Q: What does binary-encounter-Bethe (BEB) theory on G0W0 levels//ωB97X-D3(BJ) give for gaseous V(OiPr) (name: isopropoxovanadium) (remark: not checked against measurements)?
A: The total ionization cross section at an incident electron energy of 8 eV is 0.280 Å², the total ionization cross section at an incident electron energy of 10 eV is 0.929 Å², the total ionization cross section at an incident electron energy of 12 eV is 1.84 Å², the total ionization cross section at an incident electron energy of 15 eV is 3.56 Å², the total ionization cross section at an incident electron energy of 20 eV is 6.89 Å² and the total ionization cross section at an incident electron energy of 30 eV is 11.4 Å².

Q: What does binary-encounter-Bethe (BEB) theory on G0W0 levels//ωB97X-D3(BJ) give for gaseous BaCl (name: barium monochloride) (remark: not checked against measurements; too low, as an outer core shell is left out)?
A: The total ionization cross section at an incident electron energy of 8 eV is 2.65 Å², the total ionization cross section at an incident electron energy of 10 eV is 3.75 Å², the total ionization cross section at an incident electron energy of 12 eV is 5.10 Å², the total ionization cross section at an incident electron energy of 15 eV is 6.88 Å², the total ionization cross section at an incident electron energy of 20 eV is 8.66 Å² and the total ionization cross section at an incident electron energy of 30 eV is 10.1 Å².

Task: estimate the binary-encounter-Bethe (BEB) theory on G0W0 levels//ωB97X-D3(BJ) result for gaseous B(SiH3)2 (name: bis(silyl)boron) (remark: not checked against measurements).
Answer: total ionization cross section at an incident electron energy of 8 eV 0.0284 Å², total ionization cross section at an incident electron energy of 10 eV 0.349 Å², total ionization cross section at an incident electron energy of 12 eV 0.758 Å², total ionization cross section at an incident electron energy of 15 eV 2.50 Å², total ionization cross section at an incident electron energy of 20 eV 5.65 Å² and total ionization cross section at an incident electron energy of 30 eV 9.59 Å²

Task: estimate the binary-encounter-Bethe (BEB) theory on G0W0 levels//ωB97X-D3(BJ) result for gaseous Zr(NEtMe)4 (name: tetrakis(ethylmethylamido)zirconium (TEMAZ)) (remark: not checked against measurements).
Answer: total ionization cross section at an incident electron energy of 8 eV 0.177 Å², total ionization cross section at an incident electron energy of 10 eV 1.74 Å², total ionization cross section at an incident electron energy of 12 eV 3.80 Å², total ionization cross section at an incident electron energy of 15 eV 9.21 Å², total ionization cross section at an incident electron energy of 20 eV 21.0 Å² and total ionization cross section at an incident electron energy of 30 eV 37.5 Å²

Q: What does binary-encounter-Bethe (BEB) theory on G0W0 levels//ωB97X-D3(BJ) give for gaseous Sn(SiH3)3 (name: tris(silyl)tin) (remark: not checked against measurements)?
A: The total ionization cross section at an incident electron energy of 8 eV is 0.0837 Å², the total ionization cross section at an incident electron energy of 10 eV is 0.684 Å², the total ionization cross section at an incident electron energy of 12 eV is 1.99 Å², the total ionization cross section at an incident electron energy of 15 eV is 5.18 Å², the total ionization cross section at an incident electron energy of 20 eV is 10.4 Å² and the total ionization cross section at an incident electron energy of 30 eV is 16.4 Å².

Q: What does binary-encounter-Bethe (BEB) theory on G0W0 levels//ωB97X-D3(BJ) give for gaseous Ag(allyl) (name: (allyl)silver) (remark: not checked against measurements)?
A: The total ionization cross section at an incident electron energy of 8 eV is 0.139 Å², the total ionization cross section at an incident electron energy of 10 eV is 0.700 Å², the total ionization cross section at an incident electron energy of 12 eV is 1.42 Å², the total ionization cross section at an incident electron energy of 15 eV is 3.31 Å², the total ionization cross section at an incident electron energy of 20 eV is 6.51 Å² and the total ionization cross section at an incident electron energy of 30 eV is 10.8 Å².

Task: estimate the binary-encounter-Bethe (BEB) theory on Hartree-Fock orbitals with an ωB97M-V threshold result for gaseous MnCp(CO)(SMe2) (name: carbonyl(cyclopentadienyl)(dimethyl sulfide)manganese) (remark: not checked against measurements).
Answer: total ionization cross section at an incident electron energy of 8 eV 0.344 Å², total ionization cross section at an incident electron energy of 10 eV 1.02 Å², total ionization cross section at an incident electron energy of 12 eV 2.11 Å², total ionization cross section at an incident electron energy of 15 eV 4.01 Å², total ionization cross section at an incident electron energy of 20 eV 8.74 Å² and total ionization cross section at an incident electron energy of 30 eV 16.4 Å²

Q: What does binary-encounter-Bethe (BEB) theory on G0W0 levels//ωB97X-D3(BJ) give for gaseous Ir(PH3) (name: (phosphine)iridium) (remark: not checked against measurements)?
A: The total ionization cross section at an incident electron energy of 8 eV is 0.205 Å², the total ionization cross section at an incident electron energy of 10 eV is 1.72 Å², the total ionization cross section at an incident electron energy of 12 eV is 3.24 Å², the total ionization cross section at an incident electron energy of 15 eV is 5.40 Å², the total ionization cross section at an incident electron energy of 20 eV is 8.58 Å² and the total ionization cross section at an incident electron energy of 30 eV is 12.2 Å².

Q: What does binary-encounter-Bethe (BEB) theory on G0W0 levels//ωB97X-D3(BJ) give for gaseous HfFCl (name: chlorofluorohafnium) (remark: not checked against measurements)?
A: The total ionization cross section at an incident electron energy of 8 eV is 0.0663 Å², the total ionization cross section at an incident electron energy of 10 eV is 0.725 Å², the total ionization cross section at an incident electron energy of 12 eV is 1.31 Å², the total ionization cross section at an incident electron energy of 15 eV is 2.59 Å², the total ionization cross section at an incident electron energy of 20 eV is 4.77 Å² and the total ionization cross section at an incident electron energy of 30 eV is 7.38 Å².

Task: estimate the binary-encounter-Bethe (BEB) theory on Hartree-Fock orbitals with an ωB97M-V threshold result for gaseous Cu(nacnac)(SMe2) (name: (dimethyl sulfide)(N,N'-dimethyl-2,4-pentanediiminato)copper) (remark: not checked against measurements).
Answer: total ionization cross section at an incident electron energy of 8 eV 0.645 Å², total ionization cross section at an incident electron energy of 10 eV 1.43 Å², total ionization cross section at an incident electron energy of 12 eV 2.48 Å², total ionization cross section at an incident electron energy of 15 eV 4.72 Å², total ionization cross section at an incident electron energy of 20 eV 10.8 Å² and total ionization cross section at an incident electron energy of 30 eV 20.7 Å²

Task: estimate the binary-encounter-Bethe (BEB) theory on G0W0 levels//ωB97X-D3(BJ) result for gaseous WS (name: tungsten monosulfide) (remark: not checked against measurements; a ground state's spin is unsure).
Answer: total ionization cross section at an incident electron energy of 8 eV 0.222 Å², total ionization cross section at an incident electron energy of 10 eV 1.13 Å², total ionization cross section at an incident electron energy of 12 eV 2.37 Å², total ionization cross section at an incident electron energy of 15 eV 4.52 Å², total ionization cross section at an incident electron energy of 20 eV 7.05 Å² and total ionization cross section at an incident electron energy of 30 eV 9.76 Å²

Task: estimate the binary-encounter-Bethe (BEB) theory on G0W0 levels//ωB97X-D3(BJ) result for gaseous Te(tBu) (name: (tert-butyl)tellurium) (remark: not checked against measurements).
Answer: total ionization cross section at an incident electron energy of 8 eV 0.0513 Å², total ionization cross section at an incident electron energy of 10 eV 0.914 Å², total ionization cross section at an incident electron energy of 12 eV 2.14 Å², total ionization cross section at an incident electron energy of 15 eV 4.30 Å², total ionization cross section at an incident electron energy of 20 eV 8.35 Å² and total ionization cross section at an incident electron energy of 30 eV 13.7 Å²

Q: What does binary-encounter-Bethe (BEB) theory on Hartree-Fock orbitals with an ωB97M-V threshold give for gaseous As(NH2)(NHtBu)2 (name: aminobis(tert-butylamino)arsine) (remark: not checked against measurements)?
A: The total ionization cross section at an incident electron energy of 8 eV is 0.0838 Å², the total ionization cross section at an incident electron energy of 10 eV is 0.568 Å², the total ionization cross section at an incident electron energy of 12 eV is 1.32 Å², the total ionization cross section at an incident electron energy of 15 eV is 3.73 Å², the total ionization cross section at an incident electron energy of 20 eV is 10.4 Å² and the total ionization cross section at an incident electron energy of 30 eV is 20.6 Å².